First-principles data

Formula, Symmetry, Case, Functional, Result
LiHfCoGe (lithium hafnium cobalt germanide), "F-43m, cubic", -, r2SCAN meta-GGA, harmonic average of the effective mass of holes over crystal directions 1.103 mₑ; G_Hill 89.70 GPa; Young's modulus (Voigt–Reuss–Hill average) 224.7 GPa; C11 244.8 GPa; C12 104.4 GPa
LiLuRhSb (lithium lutetium rhodium antimonide), "F-43m, cubic", -, GGA-PBEsol, harmonic average of the effective mass of holes over crystal directions 0.275 mₑ; G_Hill 58.48 GPa; Young's modulus (Voigt–Reuss–Hill average) 149.6 GPa; C11 164.1 GPa; C12 86.77 GPa
Al6PAs2Sb3, "Cm, monoclinic", -, r2SCAN meta-GGA, harmonic average of the effective mass of holes over crystal directions 0.254 mₑ
CaZnO2 (calcium zinc oxide), "Pmmn, orthorhombic", biaxially strained by -2.4% in the (001) plane, vdW-DF2, harmonic average of the effective mass of holes over crystal directions 0.899 mₑ